{"compound": "C8H12Br2O", "space_group": "P-1", "method": "HSE", "calculated band gap [eV]": 5.87}
{"compound": "UO2(H2PO2)2·H2O", "space_group": "P2_1/c", "method": "HSE", "calculated band gap [eV]": 4.51}
{"compound": "Fr2TlAs", "space_group": "Amm2", "method": "HSE", "calculated band gap [eV]": 0.49}
{"compound": "CsLiTe2", "space_group": "I-42d", "method": "HSE", "calculated band gap [eV]": 0.00}
{"compound": "CsAs4O6Br", "space_group": "P6/mmm", "method": "HSE", "calculated band gap [eV]": 4.29}
{"compound": "Sr2PbV2O8", "space_group": "R3m", "method": "HSE", "calculated band gap [eV]": 4.76}
{"compound": "C34H28CoN4O10", "space_group": "P-1", "method": "HSE", "calculated band gap [eV]": 2.23}
{"compound": "BaYAuTe2S", "space_group": "Cmcm", "method": "HSE", "calculated band gap [eV]": 1.32}
{"compound": "La2NiAu3Al4", "space_group": "P-4m2", "method": "r²SCAN", "calculated band gap [eV]": 0.00}
{"compound": "Hg3O2Cl2", "space_group": "P21/c", "method": "r²SCAN", "calculated band gap [eV]": 0.57}
{"compound": "La3Au3Ga", "space_group": "C2/m", "method": "r²SCAN", "calculated band gap [eV]": 0.00}
{"compound": "LiHoS2", "space_group": "R-3m", "method": "r²SCAN", "remark": "4f levels left out", "calculated band gap [eV]": 2.37}
{"compound": "NiRuTeO6", "space_group": "P-31c", "method": "HSE", "calculated band gap [eV]": 1.08}
{"compound": "Ca2Co2CP2", "space_group": "C2/m", "method": "HSE", "calculated band gap [eV]": 0.00}
{"compound": "Na3La2PuSe6", "space_group": "C2/m", "method": "HSE", "calculated band gap [eV]": 2.33}
{"compound": "Pd9Cu2Te", "space_group": "P4/mmm", "method": "HSE", "calculated band gap [eV]": 0.00}